Within r2SCAN+rVV10, ZrS2 [P-3m1] (1T polytype, in tension along [0001], other stresses relaxed) is found to have a gap between the layers (at 10% tensile strain) of 3.540 Å, a gap between the layers (at 12.5% tensile strain) of 3.688 Å and a gap between the layers (at 15% tensile strain) of 3.836 Å.

BN [P63/mmc] (layered hexagonal structure, in shear on (10-10) along [-12-10], other stresses relaxed) was studied in r2SCAN+rVV10 (remark: past the first instability in r2SCAN+rVV10), where its gap between the layers (at 24.5% shear strain) equals 3.186 Å, its gap between the layers (at 28% shear strain) equals 3.166 Å, its gap between the layers (at 31.5% shear strain) equals 3.128 Å, its gap between the layers (at 35% shear strain) equals 3.099 Å, its gap between the layers (at 38.5% shear strain) equals 3.050 Å and its gap between the layers (at 42% shear strain) equals 2.997 Å.